r2SCAN gives Ni3 Rh1 Y4 in Pmm2 an unscreened plasma energy of the conduction electrons of 3.73 eV, a smallest principal value of unscreened ħω_p of 2.55 eV, an energy of the lowest-lying plasmon of 9.08 eV, a negative of the ratio of the real to the imaginary part of the permittivity at 633 nm of 0.24, an absorptance averaged over the solar spectrum in the opaque limit of 41 % and a luminous transmittance T_lum for a 10 nm thin film of 23 %.
r2SCAN predicts that Ga2 In1 Rh3 in P4/mmm has an unscreened plasma energy of the conduction electrons of 5.17 eV, a smallest principal value of unscreened ħω_p of 4.94 eV, an energy of the lowest-lying plasmon of 18.43 eV, an absorptance averaged over the solar spectrum in the opaque limit of 46 %, a luminous transmittance T_lum for a 10 nm thin film of 28 % and a hyperbolic spectral bandwidth Δ(ħω) of 0.00 eV.
r2SCAN gives In9 Sr1 Zn3 in C2/m an unscreened plasma energy of the conduction electrons of 5.71 eV, a smallest principal value of unscreened ħω_p of 5.50 eV, an energy of the lowest-lying plasmon of 11.06 eV, a negative of the ratio of the real to the imaginary part of the permittivity at 633 nm of 1.4, an absorptance averaged over the solar spectrum in the opaque limit of 17 % and a luminous transmittance T_lum for a 10 nm thin film of 13 %.
r2SCAN gives In4 La2 Pt1 Rh1 in Amm2 an unscreened plasma energy of the conduction electrons of 3.36 eV, a smallest principal value of unscreened ħω_p of 3.21 eV, an energy of the lowest-lying plasmon of 12.44 eV, an absorptance averaged over the solar spectrum in the opaque limit of 45 %, a luminous transmittance T_lum for a 10 nm thin film of 22 % and a hyperbolic spectral bandwidth Δ(ħω) of 0.00 eV.
r2SCAN predicts that Ge4 Ir1 La2 Rh3 in P-4m2 has an unscreened plasma energy of the conduction electrons of 3.93 eV, a smallest principal value of unscreened ħω_p of 3.11 eV, an energy of the lowest-lying plasmon of 14.12 eV, an absorptance averaged over the solar spectrum in the opaque limit of 48 %, a luminous transmittance T_lum for a 10 nm thin film of 30 % and a hyperbolic spectral bandwidth Δ(ħω) of 0.00 eV.
r2SCAN predicts that Ag6 Sn1 Zn5 in P2/m has an unscreened plasma energy of the conduction electrons of 7.10 eV, a smallest principal value of unscreened ħω_p of 7.02 eV, an energy of the lowest-lying plasmon of 10.31 eV, a negative of the ratio of the real to the imaginary part of the permittivity at 633 nm of 1.2, an absorptance averaged over the solar spectrum in the opaque limit of 21 % and a luminous transmittance T_lum for a 10 nm thin film of 23 %.
r2SCAN gives MgAg2In in Fm-3m an unscreened plasma energy of the conduction electrons of 7.72 eV, an energy of the lowest-lying plasmon of 9.68 eV, a negative of the ratio of the real to the imaginary part of the permittivity at 633 nm of 0.11, an absorptance averaged over the solar spectrum in the opaque limit of 29 %, a luminous transmittance T_lum for a 10 nm thin film of 13 % and a mean imaginary part of the interband dielectric function from 800 to 2500 nm of 7.0.
r2SCAN gives Ir1 Ni2 Sr2 in C2/c an unscreened plasma energy of the conduction electrons of 2.68 eV, a smallest principal value of unscreened ħω_p of 2.22 eV, an energy of the lowest-lying plasmon of 8.54 eV, an absorptance averaged over the solar spectrum in the opaque limit of 49 %, a luminous transmittance T_lum for a 10 nm thin film of 33 % and a hyperbolic spectral bandwidth Δ(ħω) of 0.00 eV.
r2SCAN gives Ag1 Ge3 La2 Pd4 in P-4m2 an unscreened plasma energy of the conduction electrons of 4.26 eV, a smallest principal value of unscreened ħω_p of 3.51 eV, an energy of the lowest-lying plasmon of 12.62 eV, a negative of the ratio of the real to the imaginary part of the permittivity at 633 nm of 0.12, an absorptance averaged over the solar spectrum in the opaque limit of 42 % and a luminous transmittance T_lum for a 10 nm thin film of 36 %.
r2SCAN gives As1 Mn2 Ni9 in P4/mmm an unscreened plasma energy of the conduction electrons of 4.31 eV, a smallest principal value of unscreened ħω_p of 4.09 eV, an energy of the lowest-lying plasmon of 13.33 eV, a negative of the ratio of the real to the imaginary part of the permittivity at 633 nm of 0.16, an absorptance averaged over the solar spectrum in the opaque limit of 37 % and a luminous transmittance T_lum for a 10 nm thin film of 17 %.
r2SCAN predicts that Ba1 K1 Pb4 in F-43m has an unscreened plasma energy of the conduction electrons of 6.26 eV, an energy of the lowest-lying plasmon of 10.36 eV, a negative of the ratio of the real to the imaginary part of the permittivity at 633 nm of 2.0, an absorptance averaged over the solar spectrum in the opaque limit of 23 %, a luminous transmittance T_lum for a 10 nm thin film of 52 % and a mean imaginary part of the interband dielectric function from 800 to 2500 nm of 20.
r2SCAN predicts that Cu6 Ga6 Y1 in Immm has an unscreened plasma energy of the conduction electrons of 5.61 eV, a smallest principal value of unscreened ħω_p of 5.21 eV, an energy of the lowest-lying plasmon of 14.85 eV, a negative of the ratio of the real to the imaginary part of the permittivity at 633 nm of 0.11, an absorptance averaged over the solar spectrum in the opaque limit of 35 % and a luminous transmittance T_lum for a 10 nm thin film of 17 %.
r2SCAN predicts that WTcIr2 in Cmcm has an unscreened plasma energy of the conduction electrons of 5.28 eV, a smallest principal value of unscreened ħω_p of 4.52 eV, an absorptance averaged over the solar spectrum in the opaque limit of 40 %, a luminous transmittance T_lum for a 10 nm thin film of 12 %, a hyperbolic spectral bandwidth Δ(ħω) of 0.00 eV and a mean imaginary part of the interband dielectric function from 800 to 2500 nm of 37.
r2SCAN gives HfZrPd3 in C2/m an unscreened plasma energy of the conduction electrons of 3.64 eV, a smallest principal value of unscreened ħω_p of 2.85 eV, an energy of the lowest-lying plasmon of 11.56 eV, an absorptance averaged over the solar spectrum in the opaque limit of 48 %, a luminous transmittance T_lum for a 10 nm thin film of 36 % and a hyperbolic spectral bandwidth Δ(ħω) of 0.00 eV.
r2SCAN predicts that Ti2Zn3Ga3 in Pmmm has an unscreened plasma energy of the conduction electrons of 4.84 eV, a smallest principal value of unscreened ħω_p of 4.37 eV, an energy of the lowest-lying plasmon of 15.07 eV, an absorptance averaged over the solar spectrum in the opaque limit of 48 %, a luminous transmittance T_lum for a 10 nm thin film of 20 % and a hyperbolic spectral bandwidth Δ(ħω) of 0.00 eV.
r2SCAN gives CrB-type SrGe in Cmcm an unscreened plasma energy of the conduction electrons of 2.61 eV, a smallest principal value of unscreened ħω_p of 1.52 eV, an energy of the lowest-lying plasmon of 12.15 eV, an absorptance averaged over the solar spectrum in the opaque limit of 62 %, a luminous transmittance T_lum for a 10 nm thin film of 29 % and a hyperbolic spectral bandwidth Δ(ħω) of 0.00 eV.
r²SCAN+rVV10 gives Nb2 Ni1 S4 Se2 in C2/m an unscreened plasma energy of the conduction electrons of 2.27 eV, a smallest principal value of unscreened ħω_p of 0.32 eV, an energy of the lowest-lying plasmon of 21.18 eV, an absorptance averaged over the solar spectrum in the opaque limit of 63 %, a luminous transmittance T_lum for a 10 nm thin film of 41 % and a hyperbolic spectral bandwidth Δ(ħω) of 0.55 eV.
r2SCAN gives In1 Mg2 Zn2 in Cmmm an unscreened plasma energy of the conduction electrons of 8.67 eV, a smallest principal value of unscreened ħω_p of 8.13 eV, an energy of the lowest-lying plasmon of 11.72 eV, a negative of the ratio of the real to the imaginary part of the permittivity at 633 nm of 0.77, an absorptance averaged over the solar spectrum in the opaque limit of 17 % and a luminous transmittance T_lum for a 10 nm thin film of 14 %.
r2SCAN predicts that Ir2 Mn1 Ni1 in I4/mmm has an unscreened plasma energy of the conduction electrons of 5.08 eV, a smallest principal value of unscreened ħω_p of 3.81 eV, a negative of the ratio of the real to the imaginary part of the permittivity at 633 nm of 0.48, an absorptance averaged over the solar spectrum in the opaque limit of 28 %, a luminous transmittance T_lum for a 10 nm thin film of 15 % and a hyperbolic spectral bandwidth Δ(ħω) of 0.00 eV.
r2SCAN predicts that Co1 La1 N1 Si1 in P4/nmm has an unscreened plasma energy of the conduction electrons of 3.41 eV, a smallest principal value of unscreened ħω_p of 3.33 eV, an energy of the lowest-lying plasmon of 14.54 eV, an absorptance averaged over the solar spectrum in the opaque limit of 62 %, a luminous transmittance T_lum for a 10 nm thin film of 44 % and a hyperbolic spectral bandwidth Δ(ħω) of 0.00 eV.
r2SCAN predicts that B2 Ni3 Rh2 in C2/m has an unscreened plasma energy of the conduction electrons of 4.03 eV, a smallest principal value of unscreened ħω_p of 3.72 eV, an energy of the lowest-lying plasmon of 23.38 eV, a negative of the ratio of the real to the imaginary part of the permittivity at 633 nm of 0.37, an absorptance averaged over the solar spectrum in the opaque limit of 35 % and a luminous transmittance T_lum for a 10 nm thin film of 25 %.
r2SCAN predicts that La1 Pd6 Sn4 in P-6m2 has an unscreened plasma energy of the conduction electrons of 3.53 eV, a smallest principal value of unscreened ħω_p of 3.27 eV, an energy of the lowest-lying plasmon of 12.92 eV, a negative of the ratio of the real to the imaginary part of the permittivity at 633 nm of 0.04, an absorptance averaged over the solar spectrum in the opaque limit of 42 % and a luminous transmittance T_lum for a 10 nm thin film of 29 %.
r2SCAN gives SrNiSnAs in Cmcm an unscreened plasma energy of the conduction electrons of 3.80 eV, a smallest principal value of unscreened ħω_p of 2.94 eV, an energy of the lowest-lying plasmon of 14.03 eV, a negative of the ratio of the real to the imaginary part of the permittivity at 633 nm of 0.01, an absorptance averaged over the solar spectrum in the opaque limit of 46 % and a luminous transmittance T_lum for a 10 nm thin film of 32 %.
r2SCAN gives gamma′-Fe4N an unscreened plasma energy of the conduction electrons of 3.23 eV, an energy of the lowest-lying plasmon of 12.68 eV, an absorptance averaged over the solar spectrum in the opaque limit of 47 %, a luminous transmittance T_lum for a 10 nm thin film of 28 % and a mean imaginary part of the interband dielectric function from 800 to 2500 nm of 31.
r2SCAN gives Pd6Sn2P in P-62m an unscreened plasma energy of the conduction electrons of 4.20 eV, a smallest principal value of unscreened ħω_p of 3.98 eV, an energy of the lowest-lying plasmon of 14.51 eV, a negative of the ratio of the real to the imaginary part of the permittivity at 633 nm of 0.15, an absorptance averaged over the solar spectrum in the opaque limit of 42 % and a luminous transmittance T_lum for a 10 nm thin film of 20 %.
r2SCAN gives Ba1 Ga2 Ge1 Mn1 in P4/mmm an unscreened plasma energy of the conduction electrons of 2.84 eV, a smallest principal value of unscreened ħω_p of 2.59 eV, an energy of the lowest-lying plasmon of 12.59 eV, an absorptance averaged over the solar spectrum in the opaque limit of 49 %, a luminous transmittance T_lum for a 10 nm thin film of 23 % and a hyperbolic spectral bandwidth Δ(ħω) of 0.00 eV.
r2SCAN predicts that Ni1 Pd1 Te1 in Pnma has an unscreened plasma energy of the conduction electrons of 3.65 eV, a smallest principal value of unscreened ħω_p of 3.18 eV, a negative of the ratio of the real to the imaginary part of the permittivity at 633 nm of 0.28, an absorptance averaged over the solar spectrum in the opaque limit of 42 %, a luminous transmittance T_lum for a 10 nm thin film of 32 % and a mean imaginary part of the interband dielectric function from 800 to 2500 nm of 37.
r²SCAN+rVV10 gives AuTeSe in P2/c an unscreened plasma energy of the conduction electrons of 1.54 eV, a smallest principal value of unscreened ħω_p of 1.31 eV, an energy of the lowest-lying plasmon of 17.57 eV, a negative of the ratio of the real to the imaginary part of the permittivity at 633 nm of 0.24, an absorptance averaged over the solar spectrum in the opaque limit of 39 % and a luminous transmittance T_lum for a 10 nm thin film of 20 %.
r2SCAN gives Er2 Ni2 Pb1 in Cmmm an unscreened plasma energy of the conduction electrons of 4.77 eV, a smallest principal value of unscreened ħω_p of 2.70 eV, an energy of the lowest-lying plasmon of 13.96 eV, a negative of the ratio of the real to the imaginary part of the permittivity at 633 nm of 0.14, an absorptance averaged over the solar spectrum in the opaque limit of 41 % and a luminous transmittance T_lum for a 10 nm thin film of 30 %.
r2SCAN gives NiAu6Zn2 in C2/m an unscreened plasma energy of the conduction electrons of 6.40 eV, a smallest principal value of unscreened ħω_p of 4.86 eV, a negative of the ratio of the real to the imaginary part of the permittivity at 633 nm of 1.2, an absorptance averaged over the solar spectrum in the opaque limit of 26 %, a luminous transmittance T_lum for a 10 nm thin film of 33 % and a hyperbolic spectral bandwidth Δ(ħω) of 0.00 eV.
r2SCAN predicts that Sc3Os2Al in P4/mmm has an unscreened plasma energy of the conduction electrons of 4.83 eV, a smallest principal value of unscreened ħω_p of 3.39 eV, an energy of the lowest-lying plasmon of 13.82 eV, an absorptance averaged over the solar spectrum in the opaque limit of 47 %, a luminous transmittance T_lum for a 10 nm thin film of 25 % and a hyperbolic spectral bandwidth Δ(ħω) of 0.00 eV.
r2SCAN predicts that Bi1 Pt1 Sb1 in P213 has an unscreened plasma energy of the conduction electrons of 2.27 eV, an energy of the lowest-lying plasmon of 16.42 eV, an absorptance averaged over the solar spectrum in the opaque limit of 40 %, a luminous transmittance T_lum for a 10 nm thin film of 12 % and a mean imaginary part of the interband dielectric function from 800 to 2500 nm of 36.